Simulation summary

Formula; Symmetry; Theory; Result
MoFeIr6; P4/mmm; DFT-r2SCAN; "electrons per atom (filled shells, Mo 4d) 5.1; band centre from the Fermi level (filled shells, Mo 4d) -3.78 eV; electrons per atom (filled shells, Fe 3d) 6.4; band centre from the Fermi level (filled shells, Fe 3d) -3.70 eV; electrons per atom (filled shells, Ir 5d) 7.9; band centre from the Fermi level (filled shells, Ir 5d) -3.60 eV"
Sr4AgIn3; P4/mmm; DFT-r2SCAN; "electrons per atom (filled shells, Ag 4d) 9.9; band centre from the Fermi level (filled shells, Ag 4d) -4.68 eV; electrons per atom (filled shells, In 5s) 1.6; band centre from the Fermi level (filled shells, In 5s) -5.13 eV; electrons per atom (filled shells, In 5p) 2.7; band centre from the Fermi level (filled shells, In 5p) -1.17 eV"
Zn7(SO4)2(OH)10; P-1; DFT-r2SCAN; "electrons per atom (filled shells, Zn 3d) 10; band centre from the valence band top (filled shells, Zn 3d) -4.20 eV; electrons per atom (filled shells, H 1s) 0.3; band centre from the valence band top (filled shells, H 1s) -6.29 eV; electrons per atom (filled shells, S 3p) 1.2; band centre from the valence band top (filled shells, S 3p) -6.61 eV"
BaIn2Bi; P4/mmm; r²SCAN+rVV10; "electrons per atom (filled shells, Ba 5p) 5.9; band centre from the Fermi level (filled shells, Ba 5p) -13.61 eV; electrons per atom (filled shells, In 5s) 1.6; band centre from the Fermi level (filled shells, In 5s) -4.84 eV; electrons per atom (filled shells, In 5p) 1.9; electrons per atom (filled shells, Bi 6s) 1.8"
AgAuTa2S4; P-3m1; DFT-r2SCAN; "electrons per atom (filled shells, Ag 4d) 9.8; band centre from the Fermi level (filled shells, Ag 4d) -5.00 eV; electrons per atom (filled shells, Au 5d) 9.6; band centre from the Fermi level (filled shells, Au 5d) -4.19 eV; electrons per atom (filled shells, Ta 5d) 4.0; band centre from the Fermi level (filled shells, Ta 5d) -3.52 eV"
BaCu3Si2; C2/m; DFT-r2SCAN; "electrons per atom (filled shells, Ba 5p) 6.0; band centre from the Fermi level (filled shells, Ba 5p) -13.71 eV; electrons per atom (filled shells, Cu 3d) 9.7; band centre from the Fermi level (filled shells, Cu 3d) -3.49 eV; electrons per atom (filled shells, Si 3p) 3.6; band centre from the Fermi level (filled shells, Si 3p) -3.03 eV"
CrP4; C2/m; DFT-r2SCAN; "electrons per atom (filled shells, Cr 3d) 5.1; band centre from the Fermi level (filled shells, Cr 3d) -2.63 eV; electrons per atom (filled shells, P 3p) 3.4; band centre from the Fermi level (filled shells, P 3p) -4.88 eV"
Sr2InGa3; Fmmm; DFT-r2SCAN; "electrons per atom (filled shells, In 5s) 1.1; band centre from the Fermi level (filled shells, In 5s) -5.80 eV; electrons per atom (filled shells, In 5p) 2.6; band centre from the Fermi level (filled shells, In 5p) -1.97 eV; electrons per atom (filled shells, Ga 4s) 1.1; band centre from the Fermi level (filled shells, Ga 4s) -6.45 eV"
Zn2Ga8Sn; Cmmm; DFT-r2SCAN; "electrons per atom (filled shells, Sn 5s) 1.5; band centre from the Fermi level (filled shells, Sn 5s) -6.18 eV; electrons per atom (filled shells, Sn 5p) 2.0; band centre from the Fermi level (filled shells, Sn 5p) -3.64 eV"
Ca2PdNbO6; P2_1/m; DFT-r2SCAN; "electrons per atom (filled shells, Pd 4d) 8.2; band centre from the valence band top (filled shells, Pd 4d) -3.45 eV; electrons per atom (filled shells, Nb 4d) 2.6; band centre from the valence band top (filled shells, Nb 4d) -5.02 eV; electrons per atom (filled shells, O 2p) 5.0; band centre from the valence band top (filled shells, O 2p) -3.51 eV"
PdP2O7; P2_1/c; DFT-r2SCAN; "electrons per atom (filled shells, Pd 4d) 7.8; band centre from the valence band top (filled shells, Pd 4d) -3.75 eV; electrons per atom (filled shells, P 3p) 1.1; band centre from the valence band top (filled shells, P 3p) -5.67 eV; electrons per atom (filled shells, O 2p) 4.9; band centre from the valence band top (filled shells, O 2p) -3.36 eV"
Fe2Ni9Pd; P4/mmm; DFT-r2SCAN; "electrons per atom (filled shells, Fe 3d) 6.6; band centre from the Fermi level (filled shells, Fe 3d) -3.66 eV; electrons per atom (filled shells, Ni 3d) 8.8; band centre from the Fermi level (filled shells, Ni 3d) -2.33 eV; electrons per atom (filled shells, Pd 4d) 9.4; band centre from the Fermi level (filled shells, Pd 4d) -3.59 eV"
BaIr2GeB; I4mm; DFT-r2SCAN; "electrons per atom (filled shells, Ba 5p) 6.0; band centre from the Fermi level (filled shells, Ba 5p) -13.76 eV; electrons per atom (filled shells, Ir 5d) 8.0; band centre from the Fermi level (filled shells, Ir 5d) -3.43 eV; electrons per atom (filled shells, Ge 4s) 1.6; band centre from the Fermi level (filled shells, Ge 4s) -9.03 eV"
Ba6PtIn2O; Fm-3m; DFT-r2SCAN; "electrons per atom (filled shells, Ba 5p) 5.9; band centre from the Fermi level (filled shells, Ba 5p) -14.32 eV; electrons per atom (filled shells, Pt 5d) 9.5; band centre from the Fermi level (filled shells, Pt 5d) -3.42 eV; electrons per atom (filled shells, In 5s) 1.7; band centre from the Fermi level (filled shells, In 5s) -4.71 eV"
NaPb2IrO6; R3; DFT-r2SCAN; "electrons per atom (filled shells, Pb 6s) 1.6; band centre from the Fermi level (filled shells, Pb 6s) -6.64 eV; electrons per atom (filled shells, Pb 6p) 0.9; band centre from the Fermi level (filled shells, Pb 6p) -4.17 eV; electrons per atom (filled shells, Ir 5d) 6.2; band centre from the Fermi level (filled shells, Ir 5d) -4.65 eV"
Au5Sb; C2/m; DFT-r2SCAN; "electrons per atom (filled shells, Au 5d) 9.7; band centre from the Fermi level (filled shells, Au 5d) -4.45 eV; electrons per atom (filled shells, Sb 5s) 1.9; band centre from the Fermi level (filled shells, Sb 5s) -9.40 eV; electrons per atom (filled shells, Sb 5p) 3.4; band centre from the Fermi level (filled shells, Sb 5p) -4.50 eV"